First-principles data

Formula & Space group & System & Functional & Remark & Result \\
\hline
α-aluminum oxide & #167 & interstitial Pt, total magnetization (μB): 1 for q = -1, 0 for q = -2, metastable minimum for q = -2 & r2SCAN & one charge is never the lowest (negative U); such energies were too low in their lab check & vertical emission energy if radiative (electron capture at charge -1) 0.46 eV; vertical photoionization energy (electron release from charge -2) 3.36 eV; vertical emission energy if radiative (hole capture at charge -2) 3.79 eV; vertical photoionization energy (hole release from charge -1) 6.69 eV \\
amorphous In-Ga-Zn oxide (In:Ga:Zn = 4:2:3) & - & O atom (bonded to 3 In and 1 Zn; 3.01 Å from the defect) at an O vacancy with one H 3.4 Å away (charge -1; as H on metal; the missing O was bonded to 1 In, 1 Ga and 2 Zn; the metals nearest to the vacant site are In at 1.4 Å, In at 2.1 Å, In at 2.1 Å, Zn at 3.0 Å and Ga at 3.4 Å) & r2SCAN & such values missed their lab check; a learned potential made the glass; metals trap two of the electrons, and in HSE06 such forms are almost never as stable as charge +1 & quadrupole coupling C_Q of ¹⁷O 1.97 MHz; field-gradient asymmetry η 0.62 \\
Ir(111) (clean surface) & - & ordered monolayer of the carboxylic acid C7H5F9O2 (R-COOH → RCOO* + ½ H2, R = 1H,1H,2H,2H-perfluorohexyl), coverage 2.62 molecules nm⁻², 1 per surface cell & optB88-vdW on rev-vdW-DF2 geometries & this kind of calculation missed its lab check; such changes were mostly too negative; noisy by about 0.05 eV & change in work function on coating -1.18 eV \\
cyclo[C(CHCH3)CH(O)CHCHCH]* → cyclo[C(CHCH2)CH(O)CHCHCH]* + H* on Rh(100) & - & - & rev-vdW-DF2 & this method missed its lab check & activation barrier from the adsorbed reactant 0.37 eV \\
adsorbate-free Mo (110) facet & - & O atom (bonded to C, and to 2 Mo of the surface; one of 2 alike) of intact adsorbed dicobalt hexacarbonyl tert-butylacetylene, θ = 0.65 nm⁻² & PBEsol ΔSCF on r2SCAN+rVV10 geometries & not checked against measurements; partly dissociated, with a bond stretched by over 18% & core-level O 1s binding-energy shift (relative to O bonded to C in gaseous CCTBA, after adding the adsorbate-free surface's work function) -3.32 eV \\
interstitial H near the interface of SiO2 on the polar faces of Al0.25Ga0.75N & - & 1.5 Å into the amorphous SiO2 from interface 1, the metal face, (0001), of Al0.25Ga0.75N against SiO2, bonded to 1 O at charge +1, bonded to 1 Ga at charge -1 & r2SCAN & one site in one model; the H stays a proton, with its electrons on the stack's own atoms; the same calculation in HSE06 missed its lab check & effective correlation energy U (charge 0) -1.77 eV \\
a-In–Ga–Zn–O with cation ratio In:Ga:Zn = 2:3:1 & - & Zn atom (bonded to 4 O; 3.91 Å from the defect) at an O vacancy (charge +2; the missing O was bonded to 2 Ga and 1 Zn; nearest metals Ga at 1.7 Å, Ga at 2.3 Å, Zn at 2.5 Å, Ga at 3.4 Å and Zn at 3.7 Å) & r2SCAN & not checked against measurements; a learned potential made the glass; includes a lasting rearrangement of the glass; without the cell's charged background, about 0.2 eV higher per unit of positive charge; with the core hole its sign may differ & initial-state Zn 1s binding-energy shift (relative to its element's mean in the defect-free film) 0.22 eV; initial-state Zn 1s binding-energy shift (relative to the same atom without the defect) 0.15 eV \\
clean InAs(001)(2×4)-β2 & - & reaction H2O(g) → OH* + H* (dissociative adsorption) at the two atoms of one dimer (bare As and bare As), top-dimer site, 2.96 nm² simulation cell & transition-state theory on r2SCAN+rVV10 & this method missed its lab check on barriers; a higher saddle may lie on the way & log10 of the rate of crossing the barrier in s⁻¹ (from the gas at 1 Torr, per free site, 400 °C) -10.7; log10 of the rate of crossing the barrier in s⁻¹ (from the gas at 1 Torr, per free site, 550 °C) -8.1; log10 of the rate of crossing the barrier in s⁻¹ (from the gas at 1 Torr, per free site, 700 °C) -6.3 \\
IrSi & Pnma & Nb migration by the vacancy mechanism, on Ir's site, paired with a vacancy of Ir, axes b < a < c & RPBE on r2SCAN geometries & the same calculation in r2SCAN missed its lab check; an upper bound & activation energy of diffusion at a fixed vacancy concentration 2.65 eV \\
zincblende SiGe & - & interstitial Co, an ordered alloy, charge 0, spin 3/2, about Td symmetry, nucleus: Si with 4 Ge at 2.41 to 2.44 Å and 1 Co at 2.44 Å, 2.44 Å from the atom with the most spin, mean of 4 alike & HSE06 & - & net spin on the atom (in its Voronoi cell) 0.038 electrons; net s spin on the atom (in its PAW sphere) 0.004 electrons; net p spin on the atom (in its PAW sphere) 0.014 electrons; net d spin on the atom (in its PAW sphere) 0.001 electrons \\
bare β-Si3N4(0001) & - & surface N atom (bonded to 2 Si, and to Si of the adsorbate; 0.2 Å below the adsorbate-free surface's top heavy atom) beside intact adsorbed SiH2(NEt2)2, coverage 0.67 per nm² & r2SCAN+rVV10 & the surface is metastable, as it has a lower form; partly dissociated, with a bond stretched by over 18%; at best metastable, as a reacted form is lower & shortest bond length N-Si 1.73 Å; longest bond length N-Si 1.77 Å; bond length N-Si (to the adsorbate) 1.76 Å \\
reaction AlH(dmap)* → Al(dmap)* + H* on Al-terminated Ni2Al3(10-11) & - & dmap: 1-dimethylamino-2-propoxide & r2SCAN+rVV10//rev-vdW-DF2 & the same calculation in rev-vdW-DF2 missed its lab check & activation barrier from the adsorbed reactant 0.55 eV \\
amorphous In-Ga-Zn oxide (In:Ga:Zn = 2:1:3) & - & Zn atom (bonded to 4 O; to 5 O without the defect; 2.43 Å from the defect) at interstitial H (charge -1; as a hydroxyl; nearest metals Zn at 2.4 Å, Zn at 2.5 Å, Ga at 2.5 Å, In at 2.8 Å and Ga at 3.0 Å) & r2SCAN & not checked against measurements; a learned potential made the glass; metals trap two of the electrons, and in HSE06 such forms are almost never as stable as charge +1; includes a lasting rearrangement of the glass; without the cell's charged background, about 0.2 eV higher per unit of positive charge; with the core hole its sign may differ & initial-state Zn 1s binding-energy shift (relative to its element's mean in the defect-free film) -0.30 eV; initial-state Zn 1s binding-energy shift (relative to the same atom without the defect) -0.07 eV \\
h-BN & P63/mmc & C on N's site next to a vacancy of N, at the measured lattice, charge +1, spin 1/2, about Cs symmetry, nucleus: C with 3 B at 1.51 to 1.54 Å, part of the defect and with the most spin & r2SCAN on HSE06 geometries & - & net spin on the atom (in its Voronoi cell) 0.575 electrons \\
amorphous In-Ga oxide (In:Ga = 1:5) & - & O atom (bonded to 1 In and 2 Ga at 1.80 to 2.18 Å), defect-free, quenched sample 6 & r2SCAN with semicore states & such values missed their lab check; a learned potential made the glass & quadrupole coupling C_Q of ¹⁷O 5.24 MHz \\
MgZn3Se4 & #215 & La atom occupying a Mg lattice site, atomically ordered alloy & HSE06 & - & distance from the La atom to its nearest neighbour, Se (charge +1) 2.81 Å; displacement of the La atom from the lattice site (charge +1) 0.03 Å \\
a-In–Ga–Zn–O with cation ratio In:Ga:Zn = 4:1:1 & - & O atom (bonded to 2 In, 1 Ga and 1 Zn; 2.79 Å from the defect) at an O vacancy with one H 3.7 Å away (charge -1; as H on metal; the missing O was bonded to 4 In; the metals nearest to the vacant site are Ga at 1.7 Å, In at 1.7 Å, In at 1.8 Å, In at 3.2 Å and Zn at 3.6 Å) & HSE06 on r2SCAN geometries & such values missed their lab check; a learned potential made the glass; it may ionize in a larger cell; metals trap two of the electrons, and in HSE06 such forms are almost never as stable as charge +1 & quadrupole coupling C_Q of ¹⁷O -1.56 MHz \\
copper dialuminide & #140 & Cu vacancy next to interstitial O & RPBE & not checked against measurements & formation energy relative to that of O's most stable site (extreme Cu-rich limit, where a native defect costs no energy) 1.10 eV; formation energy relative to that of O's most stable site (extreme Al-rich limit, where a native defect costs no energy) 0.35 eV; formation energy relative to that of O's most stable site (chemical potentials midway between their two extremes) 0.72 eV \\
amorphous Hf2Si2O5N2 & - & reaction Si-N + HBr → Si-Br + H-N of one molecule with one Si-N bond, at one 1.75 Å bond picked for a low transition state and as typical, with the attacked Si bonded to 2 O and 2 N, and the leaving N to 3 Si at angles of 110° and 120° to the bond & r2SCAN+rVV10 & barely checked against measurements; a learned potential made the glass; other bonds change too; probably about 0.2 eV too low, to judge by coupled cluster on molecules; the search is unsure in glasses with a metal; the attacked bond doesn't fully break; a higher saddle may lie on the way & transition-state energy (relative to the free gas and the empty glass) 1.78 eV \\
4H-silicon carbide & - & Mg atom occupying a Si lattice site next to an As atom occupying a Si lattice site, 4H polytype, charge 0, spin 1/2, on the quasi-cubic site of Si and the quasi-cubic site of Si, about C1 symmetry, nucleus: Si with 4 C at 1.85 to 1.89 Å, 1.85 Å from the atom with the most spin, the lower in isotropic coupling's size of 2 such & HSE06 & - & net spin on the atom (in its Voronoi cell) 0.003 electrons; net s spin on the atom (in its PAW sphere) -0.003 electrons; net p spin on the atom (in its PAW sphere) -0.007 electrons; net d spin on the atom (in its PAW sphere) 0.010 electrons \\
amorphous indium zinc oxide with an atomic In:Zn ratio of 1:5 & - & O atom (bonded to 4 Zn; 2.98 Å from the defect) at interstitial H (charge +1; as a hydroxyl; nearest metals Zn at 2.2 Å, Zn at 2.4 Å, Zn at 2.4 Å, Zn at 2.7 Å and In at 2.7 Å) & r2SCAN & such values missed their lab check; a learned potential made the glass; includes a lasting rearrangement of the glass; the sign means little, as η is near 1 & quadrupole coupling C_Q of ¹⁷O -1.30 MHz; field-gradient asymmetry η 0.97 \\
amorphous In-Ga-Zn oxide (In:Ga:Zn = 5:1:6) & - & Zn atom (bonded to 5 O; 2.40 Å from the defect) at an O vacancy (charge +2; the missing O was bonded to 2 In and 2 Zn; nearest metals Zn at 2.1 Å, In at 2.2 Å, In at 2.3 Å, Zn at 2.4 Å and Zn at 3.2 Å) & HSE06 on r2SCAN geometries & such values missed their lab check; a learned potential made the glass; the sign means little, as η is near 1 & quadrupole coupling C_Q of ⁶⁷Zn -19.4 MHz \\
amorphous indium zinc oxide with an atomic In:Zn ratio of 1:3 & - & Zn atom (bonded to 4 O; 2.67 Å from the defect) at interstitial H (charge -1; as H on metal; nearest metals Zn at 1.6 Å, Zn at 1.7 Å, Zn at 2.7 Å, In at 2.9 Å and Zn at 3.2 Å) & r2SCAN & not checked against measurements; a learned potential made the glass; usually not the lowest form at this charge; includes a lasting rearrangement of the glass; without the cell's charged background, about 0.2 eV higher per unit of positive charge; with the core hole its sign may differ & initial-state Zn 1s binding-energy shift (relative to its element's mean in the defect-free film) -0.55 eV; initial-state Zn 1s binding-energy shift (relative to the same atom without the defect) -0.02 eV \\
trimolybdenum silicide & #223 & interstitial N, most stable position, N coordination: 1 Si + 2 Mo & r2SCAN & - & shortest N-Si distance 1.69 Å; shortest N-Mo distance 1.99 Å; distance of N from the nearest ideal Si site 1.26 Å \\